Calculated properties

We ran anisotropic Eliashberg theory in r²SCAN on Y2NiP2 (P63/mmc) and found that its anisotropic Eliashberg Tc with the r2SCAN functional (incl. SOC correction, if any) is 0.0 K. When Y3Zn4Si4 (Immm) is calculated with anisotropic Eliashberg theory in r²SCAN, the anisotropic Eliashberg Tc with the r2SCAN functional (incl. SOC correction, if any) is 0.0 K. We ran anisotropic Eliashberg theory in r²SCAN on La3RhSe2 (Immm) (spin-orbit: if heavy) and found that its anisotropic Eliashberg Tc with the r2SCAN functional (incl. SOC correction, if any) is 0.9 K. When Zr6Ti12O (R-3m) is calculated with anisotropic Eliashberg theory in r²SCAN, the anisotropic Eliashberg Tc with the r2SCAN functional (incl. SOC correction, if any) is 3.2 K. We ran anisotropic Eliashberg theory in r²SCAN on La2Ni2Cd3 (Cmmm) and found that its anisotropic Eliashberg Tc with the r2SCAN functional (incl. SOC correction, if any) is 2.2 K. When Li5Ca3Zn2 (P4/mbm) is calculated with anisotropic Eliashberg theory in r²SCAN, the anisotropic Eliashberg Tc with the r2SCAN functional (incl. SOC correction, if any) is 0.2 K. We ran Eliashberg theory (on r²SCAN's linear response, with PBEsol's spin-orbit correction) on Sr2IrCu (R3m) and found that its anisotropic Eliashberg Tc with the r2SCAN functional (incl. SOC correction, if any) is 0.0 K, its total EPC strength is 0.19, its superconducting Tc within the isotropic approximation to Eliashberg theory is 0.0 K, its λep⟨(ħω)²⟩ in r²SCAN, including any correction for spin–orbit coupling is 54 meV² and its α²F-weighted log-average phonon energy from r2SCAN, including any correction for SOC is 12.6 meV. When NdCu4Be (P-6m2) is calculated with anisotropic Eliashberg theory in r²SCAN, the anisotropic Eliashberg Tc with the r2SCAN functional (incl. SOC correction, if any) is 2.1 K. We ran anisotropic Eliashberg theory in r²SCAN on ScPdGe (P-62m) and found that its anisotropic Eliashberg Tc with the r2SCAN functional (incl. SOC correction, if any) is 2.9 K. We ran anisotropic Eliashberg theory in r²SCAN on LaRhGa4 (Cmcm) and found that its anisotropic Eliashberg Tc with the r2SCAN functional (incl. SOC correction, if any) is 0.4 K. We ran anisotropic Eliashberg theory in r²SCAN on Y8P3S4 (C2/m) and found that its anisotropic Eliashberg Tc with the r2SCAN functional (incl. SOC correction, if any) is 0.0 K. We ran anisotropic Eliashberg theory in r²SCAN on ZrTiN2 (P4/mmm) and found that its anisotropic Eliashberg Tc with the r2SCAN functional (incl. SOC correction, if any) is 17.9 K. When Sc2Zn15Al2 (R-3m) is calculated with anisotropic Eliashberg theory in r²SCAN, the anisotropic Eliashberg Tc with the r2SCAN functional (incl. SOC correction, if any) is 0.0 K. We ran anisotropic Eliashberg theory in r²SCAN on LaSc2O4 (Cmcm) and found that its anisotropic Eliashberg Tc with the r2SCAN functional (incl. SOC correction, if any) is 0.2 K. When LaNi2Al3 (P6/mmm) (spin-orbit: if heavy) is calculated with anisotropic Eliashberg theory in r²SCAN, the anisotropic Eliashberg Tc with the r2SCAN functional (incl. SOC correction, if any) is 2.3 K. We ran anisotropic Eliashberg theory in r²SCAN on YMgIn (P63/mmc) and found that its anisotropic Eliashberg Tc with the r2SCAN functional (incl. SOC correction, if any) is 0.0 K. We ran anisotropic Eliashberg theory in r²SCAN on Sc5ZrN4 (C2/m) and found that its anisotropic Eliashberg Tc with the r2SCAN functional (incl. SOC correction, if any) is 0.0 K. When Zr9TiIn2 (P4/mmm) is calculated with anisotropic Eliashberg theory in r²SCAN, the anisotropic Eliashberg Tc with the r2SCAN functional (incl. SOC correction, if any) is 4.0 K. We ran anisotropic Eliashberg theory in r²SCAN on Zr3ON (R-3) and found that its anisotropic Eliashberg Tc with the r2SCAN functional (incl. SOC correction, if any) is 5.7 K. We ran anisotropic Eliashberg theory in r²SCAN on TiGaAl2 (I4/mmm) and found that its anisotropic Eliashberg Tc with the r2SCAN functional (incl. SOC correction, if any) is 0.0 K. When HoRu2Si2 (I4/mmm) is calculated with anisotropic Eliashberg theory in r²SCAN, the anisotropic Eliashberg Tc with the r2SCAN functional (incl. SOC correction, if any) is 0.0 K. We ran anisotropic Eliashberg theory in r²SCAN on Ga4Se3S2 (C2/m) and found that its anisotropic Eliashberg Tc with the r2SCAN functional (incl. SOC correction, if any) is 2.0 K. When NaCl-type DySe is calculated with anisotropic Eliashberg theory in r²SCAN, the anisotropic Eliashberg Tc with the r2SCAN functional (incl. SOC correction, if any) is 5.3 K. When ScTiN2 (R-3m) is calculated with anisotropic Eliashberg theory in r²SCAN, the anisotropic Eliashberg Tc with the r2SCAN functional (incl. SOC correction, if any) is 2.1 K. We ran anisotropic Eliashberg theory in r²SCAN on ZrGa (I41/amd) and found that its anisotropic Eliashberg Tc with the r2SCAN functional (incl. SOC correction, if any) is 0.0 K. We ran anisotropic Eliashberg theory in r²SCAN on anti-NiAs-type NbN and found that its anisotropic Eliashberg Tc with the r2SCAN functional (incl. SOC correction, if any) is 0.0 K. When δ-Ni2Si is calculated with anisotropic Eliashberg theory in r²SCAN, the anisotropic Eliashberg Tc with the r2SCAN functional (incl. SOC correction, if any) is 0.0 K. We ran anisotropic Eliashberg theory in r²SCAN on Zr4BN3 (R-3m) (spin-orbit: if heavy) and found that its anisotropic Eliashberg Tc with the r2SCAN functional (incl. SOC correction, if any) is 11.5 K. When V2GaC (P63/mmc) is calculated with anisotropic Eliashberg theory in r²SCAN, the anisotropic Eliashberg Tc with the r2SCAN functional (incl. SOC correction, if any) is 0.1 K. When SrRhBe (P4/nmm) is calculated with anisotropic Eliashberg theory in r²SCAN, the anisotropic Eliashberg Tc with the r2SCAN functional (incl. SOC correction, if any) is 0.0 K. When V2C (P-3m1) is calculated with anisotropic Eliashberg theory in r²SCAN, the anisotropic Eliashberg Tc with the r2SCAN functional (incl. SOC correction, if any) is 0.0 K. We ran anisotropic Eliashberg theory in r²SCAN on Ti2ZnN MAX phase (spin-orbit: if heavy) and found that its anisotropic Eliashberg Tc with the r2SCAN functional (incl. SOC correction, if any) is 2.4 K.